Cl-covered Ge(001)-2×1, neutral C atom on Ge's site, 1.28 nm² supercell | r²SCAN+rVV10 (remark: this method missed its lab check) | E_seg, 9th → 6th layer (negative if favorable) -0.03 eV
H-covered Ge(001)-2×1, neutral As atom on Ge's site, 1.28 nm² supercell | HSE06-D3(BJ)//r²SCAN+rVV10 (remark: r2SCAN+rVV10 missed its lab check) | E_seg, 9th → 6th layer (negative if favorable) 0.00 eV | segregation energy from the ninth atomic layer to the top atomic layer, with that site's H gone to the gas as ½ H2 (negative if favourable) -1.09 eV
H-covered Ge(001)-2×1, neutral Si atom on Ge's site, 1.28 nm² cell | HSE06-D3(BJ)//r²SCAN+rVV10 (remark: r2SCAN+rVV10 missed its lab check) | E_seg, 9th → 6th layer (negative if favorable) 0.00 eV
Cl-covered Ge(001)-2×1, neutral Ga atom on Ge's site, 1.28 nm² supercell | HSE06-D3(BJ)//r²SCAN+rVV10 (remark: r2SCAN+rVV10 missed its lab check) | E_seg, 9th → 6th layer (negative if favorable) 0.00 eV | segregation energy from the ninth atomic layer to the top atomic layer, with that site's Cl gone to the gas as ½ Cl2 (negative if favourable) 1.54 eV
hydrogen-terminated Si(001)-2×1 surface, neutral Sn atom on Si's site, cell area 2.36 nm² | r²SCAN+rVV10 (remark: this method missed its lab check) | segregation energy from the ninth atomic layer to the sixth atomic layer (negative if favourable) -0.01 eV
Si(001)-(2×1):H at an in-plane strain of +1.5%, neutral C atom on Si's site, 2.44 nm² supercell | RPBE//r²SCAN+rVV10 (remark: r2SCAN+rVV10 missed its lab check) | E_seg, 9th → 6th layer (negative if favorable) -0.03 eV
Si(001)-(2×1):H at an in-plane strain of +3.0%, neutral Ga atom on Si's site, 2.51 nm² supercell | RPBE//r²SCAN+rVV10 (remark: r2SCAN+rVV10 missed its lab check) | E_seg, 9th → 6th layer (negative if favorable) 0.00 eV | segregation energy from the ninth atomic layer to the top atomic layer, with that site's H gone to the gas as ½ H2 (negative if favourable) -0.33 eV
Si(001)-(2×1):H at an in-plane strain of +3.0%, neutral Al atom on Si's site, 2.51 nm² supercell | RPBE//r²SCAN+rVV10 (remark: r2SCAN+rVV10 missed its lab check) | E_seg, 9th → 6th layer (negative if favorable) -0.01 eV | segregation energy from the ninth atomic layer to the top atomic layer, with that site's H gone to the gas as ½ H2 (negative if favourable) -0.23 eV
H-covered diamond(001)-2×1, neutral N atom on C's site, 1.01 nm² supercell | r²SCAN+rVV10 (remark: this method missed its lab check; a carrier lies partly on the slab's underside) | E_seg, 9th → 6th layer (negative if favorable) 0.15 eV | segregation energy from the ninth atomic layer to the top atomic layer, with that site's H gone to the gas as ½ H2 (negative if favourable) -2.58 eV
Si(001)-(2×1):H at an in-plane strain of −3.0%, neutral As atom on Si's site, 2.22 nm² supercell | r²SCAN+rVV10 (remark: this method missed its lab check) | E_seg, 9th → 6th layer (negative if favorable) 0.02 eV | segregation energy from the ninth atomic layer to the top atomic layer, with that site's H gone to the gas as ½ H2 (negative if favourable) -0.83 eV
clean (001) surface of silicon with 2×1 periodicity, neutral Bi atom on Si's site, 2.36 nm² supercell | r²SCAN+rVV10 (remark: this method missed its lab check) | E_seg, 9th → 6th layer (negative if favorable) -0.14 eV
clean Ge(001)-2×1, neutral Al atom on Ge's site, 1.28 nm² cell | HSE06-D3(BJ)//r²SCAN+rVV10 (remark: r2SCAN+rVV10 missed its lab check; may include the trapping of the dopant's carrier) | E_seg, 9th → 6th layer (negative if favorable) -0.02 eV